Computed values

[PET-MAD-S 1.6 (machine-learned potential)] TaW₂Mo in F-43m, no. 216, Mo_W[0] defect (next to 4 Mo and 4 W), 32-atom cell, from the pure elements: E_f = 0.06 eV
[MACE-MPA-0 (machine-learned potential)] HfZrAg in P4/nmm, no. 129, Vac_Zr[0] defect, 24-atom cell, from the pure elements (remark: doubtful: it relaxed to a cell whose proportions differ from the given one's by over 8%): E_f = 2.37 eV
[PET-OMat-S (machine-learned potential)] Rb₃Mn₂Br₇ in I4/mmm, no. 139, Vac_Br[0] defect (site 1 of 3), 24-atom cell, from the pure elements (remark: not the ground state): E_f = 2.55 eV
[SevenNet-l3i5 (machine-learned potential)] Zn₄S₂SeTe in P3m1, no. 156, Se_S[0] defect (site 2 of 4), 48-atom cell, from the pure elements: E_f = 0.11 eV
[r²SCAN+SOC] Pd₁₂CuSb₃ in P4/mmm, no. 123, Vac_Pd[0] defect (site 5 of 5), 32-atom cell, from the pure elements (remark: doubtful: it includes the strain energy of another functional's geometry): E_f = 0.73 eV
[HSE06] Rb₂CaNiF₆ in Fm-3m, no. 225, Vac_F[0] defect, 30-atom cell, from the pure elements (remark: doubtful: it includes the strain energy of another functional's geometry): E_f = 5.81 eV
[SOGGA] Ir3NiB3 in R-3, neutral Ni vacancy, 28-atom cell, from the pure elements (remark: doubtful: it includes the strain energy of another functional's geometry): E_f = 2.14 eV
[SG4] TiAgAl₂ in P4mm, no. 99, Vac_Al[0] defect (next to 8 Al and 4 Ti), 32-atom cell, from the pure elements (remark: doubtful: it includes the strain energy of another functional's geometry): E_f = 1.78 eV
[HSE06] VO (vanadium(II) oxide) in P4/nmm, no. 129, Hᵢ[0] defect, 32-atom cell, O-rich (remark: doubtful: it includes the strain energy of another functional's geometry): E_f = -2.94 eV
[r2SCAN] bandylite (H₄CuBO₄Cl), Vac_B[0] defect, 44-atom cell, from the pure elements: E_f = 10.41 eV
[PET-OMAD-S (machine-learned potential)] Sc₆PdSi₂ in P31m, no. 157, Vac_Si[0] defect, 27-atom cell, from the pure elements: E_f = 2.85 eV
[HSE06] CaPtPb2O6 in Cmmm, neutral Ca-on-Pb antisite, 30-atom cell, from the pure elements (remark: doubtful: it includes the strain energy of another functional's geometry): E_f = -2.79 eV
[PBEsol] U₂N₂S in P-3m1, no. 164, Nᵢ[0] defect, 30-atom cell, from the pure elements: E_f = 0.23 eV
[PBEsol] Zr2Co2Al in Immm, neutral Zr vacancy, 30-atom cell, from the pure elements: E_f = 3.52 eV
[r2SCAN] Hf₄NbC₅ in C2/m, no. 12, Vac_Hf[0] defect (site 2 of 2), 30-atom cell, from the pure elements: E_f = 8.41 eV
[r2SCAN] LaCoAs2 in I4/mmm, neutral Co vacancy, 32-atom cell, from the pure elements (remark: doubtful: the cells may differ in a second way, such as a distortion that only some of them made, so their differences needn't come from the stated change): E_f = 0.28 eV
[HSE06] Mg₄Au₃Ga in P4/mmm, no. 123, Vac_Mg[0] defect (8-fold site), 32-atom cell, from the pure elements (remark: doubtful: it includes the strain energy of another functional's geometry): E_f = 1.64 eV
[r²SCAN+rVV10] Sr₂MnGe₂O₇ melilite, Ge_Sr[0] defect, 48-atom cell, from the pure elements (remark: doubtful: it includes the strain energy of another functional's geometry): E_f = 5.63 eV
[r2SCAN] Sr4RuFe3O12 in P4/mmm, neutral O vacancy (site 4 of 4), 40-atom cell, from the pure elements: E_f = 2.86 eV
[HSE06] ZrMoN₂ in R-3, no. 148, Vac_Mo[0] defect (site 1 of 2), 48-atom cell, from the pure elements (remark: doubtful: it includes the strain energy of another functional's geometry): E_f = 1.88 eV
[MACE-MPA-0 (machine-learned potential)] Zr₄Ni₇Ge₆ in Im-3m, no. 229, Zr_Ni[0] defect (4-fold site), 34-atom cell, from the pure elements: E_f = 2.10 eV
[PBEsol] Sr₂Au₆AgZn in C2/m, no. 12, Hᵢ[0] defect, 30-atom cell, from the pure elements: E_f = 0.10 eV
[r2SCAN] SrCaGa4 in F-43m, neutral Ca vacancy, 48-atom cell, from the pure elements (remark: doubtful): E_f = 1.50 eV
[PBEsol] In₇PAs₄Sb₂ in R3m, no. 160, Vac_In[0] defect (site 1 of 7), 42-atom cell, from the pure elements (remark: doubtful: it relaxed to a cell whose proportions differ from the given one's by over 8%): E_f = 3.25 eV